First-principles data

According to transition-state theory on RPBE//r2SCAN+rVV10, the reaction N-H* + AlHMe2 → N-AlMe2* + H2 (first ligand exchange) on NH2- and H-covered AlN(10-10), each outermost Al bearing one NH2 and each outermost N one H (0.93 nm² simulation cell) (remark: r2SCAN+rVV10 missed its lab check on barriers) has a log10 of the number of barrier crossings per second per free site from the gas at 1 Torr, 400 °C of -1.3, a lg(k/s⁻¹), adsorbed state → TS, at 100 °C of 3.6, a lg(k/s⁻¹), adsorbed state → TS, at 200 °C of 5.5, a lg(k/s⁻¹), adsorbed state → TS, at 300 °C of 6.8 and a lg(k/s⁻¹), adsorbed state → TS, at 400 °C of 7.7.
According to transition-state theory on ωB97M-V//r2SCAN+rVV10, the reaction O-VO(OiPr)2* + H → O-VO(OiPr)* + iPrOH (ligand's removal by a hydrogen atom; following O-H* + VO(OiPr)3 → O-VO(OiPr)2* + iPrOH; the grafted V is bonded to one O of the surface) on SiO2(101) surface (α-cristobalite) bearing 4.9 OH/nm² as single silanols (1.63 nm² simulation cell) (remark: not checked against measurements) has a log10 of the number of barrier crossings per second per free site from the gas at 1 Torr, 100 °C of -0.5, a log10 of the number of barrier crossings per second per free site from the gas at 1 Torr, 200 °C of 0.7, a log10 of the number of barrier crossings per second per free site from the gas at 1 Torr, 300 °C of 1.5 and a log10 of the number of barrier crossings per second per free site from the gas at 1 Torr, 400 °C of 2.1.
At the transition-state theory on rev-vdW-DF2//r2SCAN+rVV10 level, the etch step (*Ge)(*GeH)2Ge• + CH3F(g) → (*Ge)(*GeH)2GeF + CH3(g) (the dangling bond taking F from CH3F) on Ge(110) with a single hydrogen atom chemisorbed on each first-layer germanium atom (lateral cell size: 1.36 nm²) (remark: r2SCAN+rVV10 missed its lab check on barriers; semilocal DFT tends to lower or remove radicals' barriers) shows a decadic logarithm of the barrier-crossing frequency per vacant site in s⁻¹ from the gas at 1 Torr and 25 °C of -8.1, a decadic logarithm of the barrier-crossing frequency per vacant site in s⁻¹ from the gas at 1 Torr and 250 °C of -2.9, a decadic logarithm of the barrier-crossing frequency per vacant site in s⁻¹ from the gas at 1 Torr and 600 °C of 0.1, a log₁₀[k(25 °C)/s⁻¹] for reaction from the adsorbed complex of -1.4 and a log₁₀[k(250 °C)/s⁻¹] for reaction from the adsorbed complex of 4.5.
At the transition-state theory on RPBE//r2SCAN+rVV10 level, the ligand transfer F* + SiCl3(CH3) → Cl* + SiFCl2(CH3), which hands Cl to a top Zr atom (originally bonded to 5 F and 3 O) on F-covered monoclinic ZrO2(-111), 18.0 F atoms/nm² (in-plane supercell area: 1.33 nm2) (remark: r2SCAN+rVV10 missed its lab check on barriers; a higher saddle may lie on the way; the starting site has a lower form; the surface is metastable, as it has a lower form) shows a common logarithm of the reaction frequency per free site in s⁻¹ at 150 °C, gas supplied at 1 Torr of -27.1, a common logarithm of the reaction frequency per free site in s⁻¹ at 250 °C, gas supplied at 1 Torr of -21.8 and a common logarithm of the reaction frequency per free site in s⁻¹ at 350 °C, gas supplied at 1 Torr of -18.3.
According to transition-state theory on HSE06-D3(BJ)//r2SCAN+rVV10, the etch step (*N)2SiF2 + HCl(g) → (*N)SiClF2 + *NH (HCl breaking the Si-N back bond; once the site has reacted with 1 HF) on β-Si3N4(10-10) with 4.5 × 10¹⁴ NH2/cm² and 4.5 × 10¹⁴ NH/cm² (lateral cell size: 1.32 nm²) (remark: r2SCAN+rVV10 missed its lab check on barriers; a higher saddle may lie on the way; the saddle covers only a later part of the step) has a decadic logarithm of the barrier-crossing frequency per vacant site in s⁻¹ from the gas at 1 Torr and 600 °C of -5.4.
According to transition-state theory on ωB97M-V//r2SCAN+rVV10, the ligand transfer Cl* + Ga(CH3)3 → CH3* + GaCl(CH3)2, which hands CH3 to a top Hf atom (originally bonded to 4 O and 3 Cl) on chlorinated (-111) facet of m-HfO2 carrying 9.2 Cl per square nanometre (in-plane supercell area: 1.31 nm2) (remark: r2SCAN+rVV10 missed its lab check on barriers; a lower path may exist; includes the strain of a crowded layer; the saddle may be that of another motion; this method's largest rise lies between other states) has a common logarithm of the reaction frequency per free site in s⁻¹ at 150 °C, gas supplied at 1 Torr of -14.4, a common logarithm of the reaction frequency per free site in s⁻¹ at 250 °C, gas supplied at 1 Torr of -12.0, a common logarithm of the reaction frequency per free site in s⁻¹ at 350 °C, gas supplied at 1 Torr of -10.3, a log10 of the rate coefficient in s⁻¹ for crossing the activation barrier from the adsorbed state, 150 °C of -8.2, a log10 of the rate coefficient in s⁻¹ for crossing the activation barrier from the adsorbed state, 250 °C of -4.7 and a log10 of the rate coefficient in s⁻¹ for crossing the activation barrier from the adsorbed state, 350 °C of -2.3.
According to transition-state theory on rev-vdW-DF2//r2SCAN+rVV10, the etch step CF3I(g) → CF3 (on 1 O and 1 Ti) + I (on 1 Ti), with the surface's Ti-O parted (CF3I breaking its C-I bond) on adsorbate-free anatase TiO2(001) (in-plane supercell area: 1.28 nm2) (remark: not checked against measurements; the surface is metastable, as it has a lower form) has a common logarithm of the reaction frequency per free site in s⁻¹ at 250 °C, gas supplied at 1 Torr of -8.7, a common logarithm of the reaction frequency per free site in s⁻¹ at 600 °C, gas supplied at 1 Torr of -4.4, a log10 of the rate coefficient in s⁻¹ for crossing the activation barrier from the adsorbed state, 25 °C of -16.8, a log10 of the rate coefficient in s⁻¹ for crossing the activation barrier from the adsorbed state, 250 °C of -4.1 and a log10 of the rate coefficient in s⁻¹ for crossing the activation barrier from the adsorbed state, 600 °C of 2.6.
At the transition-state theory on r2SCAN+rVV10 level, the reaction Sb(CH3)3(g) → Sb(CH3)2* + CH3* (dissociative adsorption) at two atoms of one trimer (bare As and bare As) on (2×2) reconstruction of clean InAs(111)B (1.92 nm² simulation cell) (remark: this method missed its lab check on barriers) shows a log10 of the number of barrier crossings per second per free site from the gas at 1 Torr, 400 °C of -10.4, a log10 of the number of barrier crossings per second per free site from the gas at 1 Torr, 550 °C of -7.7, a log10 of the number of barrier crossings per second per free site from the gas at 1 Torr, 700 °C of -5.9, a lg(k/s⁻¹), adsorbed state → TS, at 400 °C of -2.8, a lg(k/s⁻¹), adsorbed state → TS, at 550 °C of 0.5 and a lg(k/s⁻¹), adsorbed state → TS, at 700 °C of 2.7.
At the transition-state theory on RPBE//r2SCAN+rVV10 level, the ligand transfer F* + SiCl4 → Cl* + SiFCl3, which hands Cl to a top Al atom (originally bonded to 2 O and 2 F; already with 1 Cl in place of as many F) on fluorinated α-phase Al2O3(0001) with 10.2 F per square nanometre (in-plane supercell area: 1.37 nm2) (remark: r2SCAN+rVV10 missed its lab check on barriers; a lower path may exist; the starting surface has a lower form) shows a common logarithm of the reaction frequency per free site in s⁻¹ at 150 °C, gas supplied at 1 Torr of -30.2, a common logarithm of the reaction frequency per free site in s⁻¹ at 250 °C, gas supplied at 1 Torr of -24.3 and a common logarithm of the reaction frequency per free site in s⁻¹ at 350 °C, gas supplied at 1 Torr of -20.2.